First-principles data

La<sub>2</sub>Cu<sub>2</sub>O<sub>5</sub> [Pbam]; r²SCAN; formation energy from the elements: -2.39 eV per atom
tungsten trioxide [Pcc2], temperature: 300; r²SCAN; maximum directional lattice thermal conductivity at 300 K from the Boltzmann transport equation with r2SCAN: 6.31 W/mK; r2SCAN-BTE orientationally averaged lattice thermal conductivity at 300 K in the isotopically pure limit: 3.78 W/mK; proportion of heat-carrying phonon scattering due to four-phonon interactions in an r2SCAN BTE calculation at 300 K: 8.9 %; phonon mean-free-path at a normalised accumulated thermal conductivity of 0.5 at 300 K (Peierls–Boltzmann equation, r²SCAN): 11.0 nm; r2SCAN phonon thermal conductivity in the a direction at 300 K from Boltzmann transport theory: 2.41 W/mK; b-axis κ<sub>l</sub> at T = 300 K obtained by solving the BTE with the r²SCAN functional: 6.31 W/mK